* wurtzite AlN, Ca(Al), energetically preferred configuration in each charge state: DD-r2SCAN (remark: not checked against measurements) relaxation volume (charge -1, Fermi level at the valence band top) 12.7 Å³, relaxation volume (charge -1, Fermi level at the conduction band bottom) 5.7 Å³, slope of the formation energy with tensile biaxial strain in the (001) plane (charge -1, Fermi level at the valence band top) -413 meV/%, slope of the formation energy with tensile strain under uniaxial stress along [100] (charge -1, Fermi level at the valence band top) -147 meV/%